Simulation summary

HSE06 run on Ru2PtAg [R3m] finished: calculated E_g = 0.00 eV
PET-MAD-S 1.6 (machine-learned potential) run on hexagonal ScPdSi [P-6m2] finished: heat of formation = -0.99 eV/atom
r2SCAN+SOC run on monoclinic scandium digermanide [C2/c], Al-for-Ge substitution (AlGe) (site 2 of 3), sublattice concentration 1/32 (remark: doubtful: it includes the strain energy of another functional's geometry) finished: energy of substitution = 0.16 eV
HSE06 run on monoclinic ordered ZnS0.625Te0.375 [Cm], neutral antisite Te on the S sublattice (TeS) (site 2 of 5), 32-site supercell, all Δμ = 0 relative to the elemental phases finished: formation enthalpy = 0.96 eV
TM run on LaPdAuAg [R3m], (11-20) surface, 11.5 Å film finished: vacuum work function = 3.79 eV
mBEEF run on trigonal RbCrSe2 [P-3m1], (11-20) surface plane, 3.8 Å thick film finished: maximum site-projected spin moment = 3.256 μB
PBEsol run on rhombohedral YSc2Pd4Zn [R-3m] finished: softest optical mode frequency at q = 0 (negative if unstable) = 47.72 cm-1
HSE06 run on orthorhombic MgCd2Hg2Te5 [Imm2], (010) surface plane, 9.2 Å thick film finished: calculated E_g = 1.82 eV
HISS run on cubic calcium fluoride, (311) surface plane, 16.3 Å thick film finished: electron affinity χ = 1.10 eV
PET-OMAD-S (machine-learned potential) run on rhombohedral ScHCl [R-3m], W-for-Sc substitution (WSc), sublattice concentration 1/8 (remark: doubtful: it includes the strain energy of another functional's geometry) finished: energy of substitution = 4.95 eV
HSE06 run on La3NTeSe [P21/m], (110) surface, 7.6 Å film (remark: doubtful: it includes the strain energy of another functional's geometry) finished: surface energy γ = 0.64 J m-2
HSE06 run on Zn6S5Se [C2], neutral Se-on-S antisite (site 1 of 3), 36-atom cell finished: calculated largest gap near E_F = 3.044 eV, calculated HOMO-LUMO gap = 3.044 eV
optB86b-vdW run on rhombohedral KInO2 [R-3m], neutral Li at an interstitial site (Li_i), 28-site supercell, all Δμ = 0 relative to the elemental phases (remark: doubtful: it includes the strain energy of another functional's geometry) finished: formation enthalpy = 1.23 eV
N12 run on tetragonal Pd8In [I4/mmm] finished: density of states N(E) averaged over approximately E_F ± 0.4 eV = 1.150 states/eV per atom
BEEF-vdW run on trigonal Ca3Cu2Ni2As4 [P-3m1], Ti-for-Ca substitution (TiCa) (next to 6 As and 6 Cu), sublattice concentration 1/9 finished: density of states N(E) averaged over approximately E_F ± 0.4 eV = 0.469 states/eV per atom, near-E_F spin polarization = 18.35 %, cell spin magnetic moment = 1.313 μB, maximum site-projected spin moment = 1.130 μB
r2SCANh run on trigonal InYAl2N4 [P3m1], neutral native In interstitial (In_i), (0001) biaxial strain ε = +3% (indexed on the ordered crystal's axes), 32 atoms per cell finished: calculated largest gap near E_F = 0.449 eV, calculated HOMO-LUMO gap = 0.000 eV
PBEsol run on monoclinic Y6GaAs2Se3 [C2/m], neutral antisite As on the Se sublattice (AsSe) (site 1 of 2), periodic cell with 36 atoms (remark: doubtful: it relaxed to a cell whose proportions differ from the given one's by over 8%) finished: density of states N(E) averaged over approximately E_F ± 0.4 eV = 0.311 states/eV per atom
r²SCAN run on orthorhombic FeCoNi4 [Pmm2], neutral H at an interstitial site (H_i), 36-site supercell, all Δμ = 0 relative to the elemental phases finished: formation enthalpy = 0.29 eV
PBEsol run on V3GaN [Cmcm], neutral N vacancy, 30-atom cell finished: density of states N(E) averaged over approximately E_F ± 0.4 eV = 0.785 states/eV per atom
HISS run on monoclinic Pb5Sn2Se7 [C2/m], (001) surface plane, 9.5 Å thick film finished: electron affinity χ = 3.92 eV
r²SCAN run on orthorhombic BaCaCdPAs [Cmc2_1], (010) surface plane, 8.6 Å thick film finished: valence band maximum below the vacuum level = 2.38 eV
PBEsol run on tetragonal TaRu3IrCo3 [P-4m2], neutral vacant Co site (VCo) (next to 4 Co, 4 Ir and 4 Ru), 32-site supercell, all Δμ = 0 relative to the elemental phases finished: formation enthalpy = 2.11 eV
HSE06 run on BaIrAs2, slab model of the (001) surface, around 11 Å in thickness, indices relative to the ordered structure's axes, outermost Ir exchanged for Ru finished: density of states N(E) averaged over approximately E_F ± 0.2 eV = 0.308 states/eV per atom
r²SCAN run on cubic MgAg2Cu [Fm-3m], (110) surface plane, 6.7 Å thick film (remark: doubtful: the k-mesh, or the interpolation on it, may be too coarse) finished: vacuum work function = 4.18 eV